Task: estimate the HSE06 ΔSCF on r2SCAN+rVV10 geometries result for a Cl atom (in Cl4Ta; bonded to Ta; accepting an H bond from O) of the adsorbed product of the step O-H* + TaCl5 → O-TaCl4* + HCl on HfO2 (amorphous, 6.7 surface OH per nm²) (θ = 0.84 nm⁻²) (remark: not checked against measurements; one small patch, and a learned potential made the glass; the product may have lower forms).
Answer: core-level Cl 2p3/2 binding-energy shift (relative to Cl bonded to Ta in gaseous TaCl5, a mean over 5 such atoms) -3.23 eV